{"formula": "Ge2SbGaTe5", "sg": "P3m1", "case": "under uniaxial strain of +2.4% in the [0001] direction, other dimensions fixed", "xc": "rev-vdW-DF2", "N(E) within ~0.2 eV of EF [states/eV per atom]": 0.330, "strain-induced change in total energy [meV atom⁻¹]": 2.146, "uniaxial stress σ (positive in tension) [GPa]": 0.979}
{"formula": "tungsten phosphide", "sg": "P-6m2", "xc": "DFT (r2SCAN)", "N(E) within ~0.2 eV of EF [states/eV per atom]": 0.388, "mean Fermi speed [10⁵ m/s]": 6.638}
{"formula": "cubic barium bismuthate", "sg": "Fm-3m", "xc": "DFT (r2SCAN)", "N(E) within ~0.2 eV of EF [states/eV per atom]": 0.052, "ΔE (vs. C2/m phase) [meV atom⁻¹]": 22.65}
{"formula": "NiVAs2", "sg": "Pmn2_1", "case": "+0.8% uniaxial deformation along [100]", "xc": "DFT (PBEsol)", "N(E) within ~0.2 eV of EF [states/eV per atom]": 0.654, "electron spin polarization in an energy window around EF [%]": -30.92, "maximum site-projected spin moment [Bohr magnetons]": 0.755, "strain-induced change in total energy [meV atom⁻¹]": 0.227, "uniaxial stress σ (positive in tension) [GPa]": 0.804}
{"formula": "Ta3Mn3Sn2", "sg": "P-6m2", "xc": "DFT (PBEsol)", "N(E) within ~0.2 eV of EF [states/eV per atom]": 0.900, "electron spin polarization in an energy window around EF [%]": -15.22, "maximum site-projected spin moment [Bohr magnetons]": 1.938}
{"formula": "Si3Sn", "sg": "Cm", "case": "using the Ga3Sn cell parameters", "xc": "DFT (PBE)", "N(E) within ~0.2 eV of EF [states/eV per atom]": 0.508}
{"formula": "InCuO", "sg": "Cmme", "case": "at 1.5 GPa", "xc": "DFT (PBE)", "remark": "doubtful", "N(E) within ~0.2 eV of EF [states/eV per atom]": 0.110}
{"formula": "PtSeTe", "sg": "P3m1", "xc": "DFT (r2SCAN)", "N(E) within ~0.2 eV of EF [states/eV per atom]": 0.299}
{"formula": "BaRu2P2", "sg": "I4/mmm", "xc": "AM05", "N(E) within ~0.2 eV of EF [states/eV per atom]": 0.324}
{"formula": "VTiCN", "sg": "R3m", "case": "+1.2% uniaxial deformation along [0001]", "xc": "WC", "N(E) within ~0.2 eV of EF [states/eV per atom]": 0.425, "mean Fermi speed [10⁵ m/s]": 4.179}
{"formula": "Ag2CuSn", "sg": "P21/m", "case": "-2.25% biaxial strain in the (010) plane, other dimensions held", "xc": "SCAN", "N(E) within ~0.2 eV of EF [states/eV per atom]": 0.236}
{"formula": "Ni3Pt", "sg": "Pm-3m", "case": "on the lattice of Ni3Fe", "xc": "DFT (PBEsol)", "N(E) within ~0.2 eV of EF [states/eV per atom]": 1.621, "electron spin polarization in an energy window around EF [%]": -46.65, "maximum site-projected spin moment [Bohr magnetons]": 0.490}
{"formula": "PtNi3Ge2Si2", "sg": "Pm", "case": "-1% biaxial strain in the (001) plane", "xc": "DFT (PBEsol)", "N(E) within ~0.2 eV of EF [states/eV per atom]": 0.350}
{"formula": "AgCuAu2", "sg": "P4/mmm", "case": "on the lattice of AgCuZn2", "xc": "PBE+D3", "N(E) within ~0.2 eV of EF [states/eV per atom]": 0.264, "mean Fermi speed [10⁵ m/s]": 12.04}
{"formula": "CuZnS2", "sg": "P3m1", "case": "+2% biaxial strain parallel to (0001)", "xc": "DFT (PBEsol)", "N(E) within ~0.2 eV of EF [states/eV per atom]": 0.483, "mean Fermi speed [10⁵ m/s]": 3.855, "strain-induced change in total energy [meV atom⁻¹]": 6.677, "average in-plane normal stress (+ tensile, − compressive) [GPa]": 2.891}
{"formula": "BaAg4PSb", "sg": "R3m", "xc": "DFT (PBE)", "remark": "doubtful: the average over energy may be far from the value at the Fermi level itself, and can even change the other way", "N(E) within ~0.2 eV of EF [states/eV per atom]": 0.166}
{"formula": "Hf2NbVN4", "sg": "C2/m", "case": "-0.8% uniaxial strain along [010]", "xc": "DFT (PBEsol)", "N(E) within ~0.2 eV of EF [states/eV per atom]": 0.400, "electron spin polarization in an energy window around EF [%]": -3.02, "maximum site-projected spin moment [Bohr magnetons]": 0.403, "strain-induced change in total energy [meV atom⁻¹]": 0.795, "uniaxial stress σ (positive in tension) [GPa]": -3.007}
{"formula": "Ag7In3", "sg": "P3m1", "case": "-2.25% biaxial strain parallel to (0001)", "xc": "r2SCAN+rVV10", "N(E) within ~0.2 eV of EF [states/eV per atom]": 0.304}
{"formula": "A15 Nb3Sb", "xc": "DFT (PBEsol)", "remark": "doubtful", "N(E) within ~0.2 eV of EF [states/eV per atom]": 0.484}
{"formula": "PbRuO3", "sg": "Pm-3m", "xc": "optB88-vdW", "N(E) within ~0.2 eV of EF [states/eV per atom]": 0.622, "electron spin polarization in an energy window around EF [%]": -5.77, "maximum site-projected spin moment [Bohr magnetons]": 0.864}
{"formula": "Ru2GeSi", "sg": "Fm-3m", "xc": "rev-vdW-DF2", "N(E) within ~0.2 eV of EF [states/eV per atom]": 0.183, "mean Fermi speed [10⁵ m/s]": 8.420}
{"formula": "PdNiGeSi", "sg": "Pm", "xc": "DFT (PBEsol)", "N(E) within ~0.2 eV of EF [states/eV per atom]": 0.256}
{"formula": "Pt2NiCu3", "sg": "P-3m1", "xc": "DFT (LDA)", "N(E) within ~0.2 eV of EF [states/eV per atom]": 0.868, "electron spin polarization in an energy window around EF [%]": -48.82, "maximum site-projected spin moment [Bohr magnetons]": 0.672}
{"formula": "PtNiAl3", "sg": "P3m1", "case": "at 12 GPa", "xc": "DFT (LDA)", "N(E) within ~0.2 eV of EF [states/eV per atom]": 0.193}